Simulation summary

W2Nb2CN in I-4m2 by TPSS => density of states N(E) averaged over approximately E_F ± 0.2 eV 0.394 states/eV per atom
Cd2Sn2As2BiSb in C2, -1.2% uniaxial strain along [100] by SevenNet-l3i5+D3(BJ) (machine-learned potential) => minimum optical phonon frequency ω_min at the Γ point (imaginary modes negative) 28.32 cm-1
Al3HgZn2Sc6 in Cmmm by PET-OMAD-S (machine-learned potential) => G_H 39.65 GPa, VRH-averaged elastic modulus E 101.2 GPa, maximum phonon frequency at Γ (simulation cell) 301.5 cm-1, enthalpy of mixing ΔH_mix from the P4/mmm end members Sc2ZnAl and Sc2HgAl 5.139 meV/atom, Poisson's ratio (Voigt–Reuss–Hill average) 0.277, isotropic aggregate V_P 5.077 km/s
ordered Ba0.5Ca0.5S in R-3m by DFT (r2SCAN) (remark: without LO-TO splitting) => highest optical phonon frequency at Γ 250 cm-1
InCuSn2 in P4/mmm by hybrid DFT (HSE06) (remark: doubtful) => Fermi velocity averaged over the Fermi surface 11.39 10⁵ m/s
YAgOSe in P4/nmm by DFT (r2SCAN) => mean atomic volume 18.3 A^3/atom
LuScSi2O7 in C2 by MACE-MPA-0 (machine-learned potential) (remark: without LO-TO splitting) => highest optical phonon frequency at Γ 1064 cm-1
AlPd2LaMg in I-4m2 by DFT (PBEsol) => density of states N(E) averaged over approximately E_F ± 0.2 eV 0.564 states/eV per atom, G_H 21.06 GPa, VRH-averaged elastic modulus E 58.65 GPa, stiffness matrix element C11 117.1 GPa, stiffness matrix element C12 71.50 GPa, stiffness matrix element C13 79.66 GPa
GaRuSc in Cmcm by hybrid DFT (HSE06) => B_0 96 GPa
NaPS2 in C2/c by AM05 (remark: doubtful: it includes the strain energy of another functional's geometry) => formation enthalpy -0.53 eV atom⁻¹
Cd2Zn2SeTe3 in Cm by DFT (PBEsol) => CBM effective mass 0.06 m_0
BiAlO3 in Cm, on the lattice of BiGaO3 by hybrid DFT (HSE06) => calculated lowest direct bandgap 4.172 eV
HfTeSe in C2/m, +1.5% biaxial strain in the (100) plane by optB88-vdW => minimum optical phonon frequency ω_min at the Γ point (imaginary modes negative) 47.50 cm-1
GaFe3Si2 in P6/mmm, -1.6% isotropic strain within the (0001) plane by hybrid DFT (HSE06) => net spin moment 0.00 Bohr magnetons per atom
Bi2SnIn2 in C2/m, -1% isotropic strain within the (100) plane by PET-MAD-S 1.6 (machine-learned potential) (remark: doubtful: it relaxed to a cell whose proportions differ from the given one's by over 8%; without LO-TO splitting) => highest optical phonon frequency at Γ 140 cm-1
Hg3Cd3S2Se4 in P-3m1 by DFT (r2SCAN) => mean atomic volume 22.4 A^3/atom